First-principles data

Calculations on the neutral germanium vacancy in W3Ge (Pm-3n) (32-atom supercell) with r2SCAN meta-GGA yield a density of states within about 0.4 eV of the Fermi energy of 0.418 states/eV per atom.